Calculated properties

Within HSE06, the (Li(Al) + Sc(Al)) complex in wurtzite AlN (charge +1, spin 3/2, about Cs symmetry, nucleus: Li with 4 N at 1.99 to 2.11 Å, part of the defect, 2.11 Å from the atom with the most spin) is found to have a ⁷Li isotropic hyperfine coupling constant of -0.40 MHz, an axial component b of the ⁷Li hyperfine tensor (A∥ = A_iso + 2b) of -1.24 MHz, a ⁷Li quadrupole coupling constant (QCC) of 0.14 MHz, a spin-up minus spin-down electron count in the atom's Voronoi cell of 0.122 electrons, a p contribution to the site's PAW-sphere spin magnetisation of 0.018 electrons and a d-orbital spin population in the atom's PAW sphere of 0.001 electrons.

Within DD-PBE0 on HSE06 geometries, the (Li(Ga) + Ti(Ga)) complex in β-Ga2O3 (charge +1, spin 1, on the Ga site with 4 O at a mean 1.84 Å and the Ga site with 6 O at a mean 2.00 Å, about C1 symmetry, nucleus: Li with 4 O at 1.84 to 1.95 Å, part of the defect, 1.93 Å from the atom with the most spin) is found to have a ⁷Li isotropic hyperfine coupling constant of -2.98 MHz, an axial component b of the ⁷Li hyperfine tensor (A∥ = A_iso + 2b) of -1.22 MHz, a ⁷Li quadrupole coupling constant (QCC) of 0.17 MHz and a spin-up minus spin-down electron count in the atom's Voronoi cell of -0.006 electrons.

Within DD-PBE0 on HSE06 geometries, the (Hf(Si) + Li(i)) complex in α-quartz SiO2 (No. 154) (charge 0, spin 1/2, about C2 symmetry, nucleus: Li with 4 O at 1.82 to 1.98 Å and 1 Si at 2.57 Å, part of the defect, 2.9 Å from the atom with the most spin) (remark: this charge is never the stable one) is found to have a ⁷Li isotropic hyperfine coupling constant of 8.63 MHz, an axial component b of the ⁷Li hyperfine tensor (A∥ = A_iso + 2b) of 0.73 MHz, a ⁷Li quadrupole coupling constant (QCC) of -0.14 MHz and a spin-up minus spin-down electron count in the atom's Voronoi cell of 0.006 electrons.

Within PBEsol on HSE06 geometries, Mg on Hf's site next to interstitial Li in monoclinic HfO2 (P21/c) (charge 0, spin 1/2, about C1 symmetry, nucleus: Li with 5 O at 1.85 to 2.18 Å, 1 Mg at 2.35 Å and 2 Hf at 2.74 to 2.78 Å, part of the defect, 2.18 Å from the atom with the most spin) (remark: this charge is never the stable one) is found to have a ⁷Li isotropic hyperfine coupling constant of -2.53 MHz, an axial component b of the ⁷Li hyperfine tensor (A∥ = A_iso + 2b) of 1.53 MHz, a ⁷Li quadrupole coupling constant (QCC) of 0.11 MHz and a spin-up minus spin-down electron count in the atom's Voronoi cell of 0.001 electrons.

Within HSE06, the (Ca(Ga) + Li(Ga)) complex in α-GaN (charge -2, spin 1/2, about Cs symmetry, nucleus: Li with 4 N at 1.99 to 2.07 Å, part of the defect, 2.07 Å from the atom with the most spin) is found to have a ⁷Li isotropic hyperfine coupling constant of -3.34 MHz, an axial component b of the ⁷Li hyperfine tensor (A∥ = A_iso + 2b) of 2.68 MHz, a ⁷Li quadrupole coupling constant (QCC) of -0.18 MHz and a spin-up minus spin-down electron count in the atom's Voronoi cell of 0.003 electrons.

Within r²SCAN on HSE06 geometries, the (Li(Zn) + Zn(Ga)) complex in monoclinic InGaZnO4 (No. 10) (Ga and Zn ordered in rows, charge +1, spin 3/2, about C1 symmetry, nucleus: Li with 5 O at 1.91 to 2.31 Å, part of the defect, 1.97 Å from the atom with the most spin) is found to have a ⁷Li isotropic hyperfine coupling constant of -2.03 MHz, an axial component b of the ⁷Li hyperfine tensor (A∥ = A_iso + 2b) of 0.84 MHz, a ⁷Li quadrupole coupling constant (QCC) of 0.11 MHz and a spin-up minus spin-down electron count in the atom's Voronoi cell of -0.010 electrons.